amorphous GeS2, reaction S-S + H2 → S-H + H-S of one molecule with one S-S bond, at one 2.05 Å bond picked for a low transition state and as typical, with the attacked S bonded to 1 S and 1 Ge, and the leaving S to 1 S and 1 Ge at an angle of 100° to the bond, in the product by r2SCAN+rVV10 (remark: a learned potential made the glass) => net atomic charge on the attacked S (Bader) -0.29 e, Bader charge q(S) of the leaving atom -0.30 e, Bader charge of the molecule-derived attacking H -0.01 e, Bader charge on the transferred H atom -0.01 e